Simulation summary

We ran r²SCAN with independent particles and HSE06's gap on orthorhombic LaScO3 [Pnma] and found that its reciprocal dispersive power is 42.2, its polarization-dependent absorption edge shift is 0.21 eV, its high-frequency dielectric constant ε$_{∞}$ in the independent-particle approximation is 4.17, its maximum theoretical power conversion efficiency (PCE) of a solar absorber layer 500 nm thick is 0.0 % and its α(589 nm) is 0.00 per μm.

We ran r²SCAN+U with independent particles and r²SCAN+U's gap on γ-NaFeO$_{2}$ and found that its reciprocal dispersive power is 11.4, its polarization-dependent absorption edge shift is 0.04 eV, its high-frequency dielectric constant ε$_{∞}$ in the independent-particle approximation is 3.65, its α(589 nm) is 0.00 per μm and its maximum theoretical power conversion efficiency (PCE) of a solar absorber layer 30 nm thick is 0.46 %.

When ordered Ga$_{1.75}$Al$_{0.25}$O$_{3}$ [P$\bar{1}$, #2] is calculated with r²SCAN with independent particles and HSE06's gap, the reciprocal dispersive power is 45.9, the polarization-dependent absorption edge shift is 0.69 eV, the high-frequency dielectric constant ε$_{∞}$ in the independent-particle approximation is 3.39, the maximum theoretical power conversion efficiency (PCE) of a solar absorber layer 500 nm thick is 0.0 % and the α(589 nm) is 0.00 per μm.

When ScAl3N4 [Amm2] is calculated with r²SCAN with independent particles and HSE06's gap, the reciprocal dispersive power is 27.8, the polarization-dependent absorption edge shift is 0.09 eV, the high-frequency dielectric constant ε$_{∞}$ in the independent-particle approximation is 4.69, the maximum theoretical power conversion efficiency (PCE) of a solar absorber layer 500 nm thick is 0.0 % and the α(589 nm) is 0.00 per μm.

We ran r²SCAN+U+rVV10 with independent particles and r²SCAN+U+rVV10's gap on Cl7 Mo3 Rb1 [C2/c, #15] and found that its reciprocal dispersive power is 7.1, its polarization-dependent absorption edge shift is 0.07 eV and its high-frequency dielectric constant ε$_{∞}$ in the independent-particle approximation is 5.28.

When ordered MgGe$_{0.5}$Si$_{0.5}$N$_{2}$ [Pmn2$_{1}$, #31] is calculated with r²SCAN+rVV10 with independent particles and HSE06's gap, the reciprocal dispersive power is 35.9, the polarization-dependent absorption edge shift is 0.66 eV, the high-frequency dielectric constant ε$_{∞}$ in the independent-particle approximation is 4.16, the maximum theoretical power conversion efficiency (PCE) of a solar absorber layer 500 nm thick is 0.0 % and the α(589 nm) is 0.00 per μm.

We ran r²SCAN with independent particles and HSE06's gap on F6 Ga1 K3 [Fm$\bar{3}$m, #225] and found that its reciprocal dispersive power is 106.0, its polarization-dependent absorption edge shift is 0.00 eV, its high-frequency dielectric constant ε$_{∞}$ in the independent-particle approximation is 1.95, its maximum theoretical power conversion efficiency (PCE) of a solar absorber layer 500 nm thick is 0.0 % and its α(589 nm) is 0.00 per μm.

We ran r²SCAN+U with independent particles and r²SCAN+U's gap on Ni2GeO4 [Fd-3m] and found that its reciprocal dispersive power is 20.5, its high-frequency dielectric constant ε$_{∞}$ in the independent-particle approximation is 4.30, its α(589 nm) is 0.00 per μm and its maximum theoretical power conversion efficiency (PCE) of a solar absorber layer 50 nm thick is 0.1 %.

When Mg2 S3 Zn1 [Cc, #9] is calculated with an independent-particle absorption spectrum (r²SCAN+rVV10, shifted to G0W0's gap), the reciprocal dispersive power is 29.6, the E(α = 1 μm⁻¹) is 4.90 eV, the IPA birefringence Δn(0) in the static limit is 0.004, the polarization-dependent absorption edge shift is 0.02 eV, the independent-particle refractive index in the long-wavelength limit is 2.00 and the high-frequency dielectric constant ε$_{∞}$ in the independent-particle approximation is 4.02.

When cubic Sc$_{2}$O$_{3}$ is calculated with r²SCAN with independent particles and HSE06's gap, the reciprocal dispersive power is 41.1, the polarization-dependent absorption edge shift is 0.00 eV, the high-frequency dielectric constant ε$_{∞}$ in the independent-particle approximation is 3.91, the maximum theoretical power conversion efficiency (PCE) of a solar absorber layer 500 nm thick is 0.0 % and the α(589 nm) is 0.00 per μm. In experiments on Sc2O3 (Ia-3), the electronic permittivity is 4 (from n squared).